Simulation summary

At the PBEsol level, a neutral Sb self-interstitial in monoclinic In$_{4}$AlAs$_{4}$Sb (Cm) (periodic cell with 30 atoms) shows a computed gap between filled and empty levels of 0.000 eV.
At the PBE level, the (10-10) surface of TaN (P-62m) (10.6 Å film) shows a mean distance to the nearest neighbour of 2.029 Å, a distance between the film's outermost nuclei of 9.034 Å and a shortest distance between two atoms of 1.926 Å.
According to r²SCAN+D3(BJ), Sb on the Se site (next to 3 Ti) in trigonal TiMoS$_{2}$Se$_{2}$ (P3m1) (1 of 8 replaced) has a lattice constant a of 3.283 Å, a lattice constant c of 12.83 Å, a mean distance from the doped site to its 3 nearest neighbours of 2.950 Å and a change in volume per atom of 0.909 %.
According to HSEsol, monoclinic Sc$_{4}$AlN$_{5}$ (C2/m) has a computed smallest direct gap of 2.346 eV.
According to rVV10, a sheet of ZrSSe (Cm) (1 layer) has a mean distance to the nearest neighbour of 2.624 Å, a height between the outermost atoms of 3.243 Å, a lattice constant a of 6.515 Å and a lattice constant b of 7.538 Å.
At the PET-OMAD-S (machine-learned potential) level, orthorhombic W$_{4}$MoN$_{5}$ (Amm2) shows a bulk modulus of 353 GPa.
At the HSE06 level, rhombohedral Mg$_{4}$SSe$_{3}$(11$\bar{2}$0) surface (R3m) (film thickness 10.3 Å) shows an electron affinity of 2.96 eV.
According to PBE, a sheet of tetragonal indium antimonide (P4/nmm) (3-layer stack) has a work function of 4.66 eV. In experiments on InSb (zincblende, F-43m), the work function is 4.8 eV (300 K).
At the PET-MAD-S 1.6 (machine-learned potential) level, orthorhombic ZrTiSn$_{2}$ (Pmn2$_{1}$) (remark: without LO-TO splitting) shows a highest zone-center phonon frequency of 232 cm-1.
At the HSE06 level, a neutral Sb monovacancy in cubic Ga$_{4}$SbAs$_{3}$ (P$\bar{4}$3m) (periodic cell with 32 atoms) shows a computed widest gap near the Fermi level of 0.701 eV, a computed gap between filled and empty levels of 0.000 eV, a net spin moment of the cell of 1 μB and a largest spin moment on one atom of 0.026 μB. As measured, GaAs0.75Sb0.25 (alloy, F-43m) has a band gap of 1.08 eV (film, 300 K, photoemission).
At the MACE-MPA-0 (machine-learned potential) level, tetragonal Na$_{2}$LaLuO$_{4}$ (I$\bar{4}$m2) shows a formation energy of -2.90 eV/atom.
At the PBE+D3(BJ) level, a neutral Se vacancy in skippenite (Bi2Se2Te) (R-3m) (35-atom cell, from the pure elements) shows a formation energy of 1.70 eV.
According to PBEsol, the (11$\bar{2}$0) surface plane of geikielite (magnesium titanate) (R$\bar{3}$) (film thickness 5.1 Å) has a surface energy of 1.26 J/m2.
According to MACE-MPA-0 (machine-learned potential), ZnAlGaSe4 (I-4) has a bulk modulus of 42 GPa.
At the PET-OMat-S (machine-learned potential) level, orthorhombic Mg$_{2}$Zn$_{2}$S$_{3}$Se (Pmm2) shows a volume of 22.5 Å³/atom.
At the GFN1-xTB (tight binding) level, cubic SiGe$_{3}$C$_{4}$ (P$\bar{4}$3m) shows a bulk modulus of 173 GPa.
At the PBE level, triclinic BaFe$_{2}$P$_{2}$O$_{8}$(100) surface (P$\bar{1}$) (film thickness 4.0 Å) shows an electron affinity of 4.03 eV.
At the r²SCAN level, monoclinic Ga$_{5}$As$_{4}$Sb(010) surface (Cm) (film thickness 6.2 Å) shows an ionization energy of 5.18 eV.
At the PET-OMat-S+D3(BJ) (machine-learned potential) level, a sheet of 3R-zirconium dichloride (R3m) (layer number N = 1) shows a formation energy of -1.90 eV/atom.
According to PBEsol, hexagonal Cd$_{3}$Se$_{2}$Te(10$\bar{1}$0) surface (P6$_{3}$mc) (film thickness 3.8 Å) has an electron affinity of 3.84 eV.
At the PET-OMat-S (machine-learned potential) level, hexagonal AuCuSn$_{2}$ (P$\bar{6}$m2) shows a formation energy of -0.13 eV/atom.
At the MACE-MPA-0 (machine-learned potential) level, Nb on the W site in cubic WSBr (F$\bar{4}$3m) (1 of 8 replaced) shows a substitution energy of -1.40 eV.
According to rVV10, MgSn5O6 (Pmm2) has a mean electron effective mass of 0.42 m_e.
According to PBEsol, trigonal Ga$_{3}$PAsSb(11$\bar{2}$0) surface (P3m1) (film thickness 6.2 Å) (remark: doubtful: it includes the strain energy of another functional's geometry) has a surface energy of 0.67 J/m2.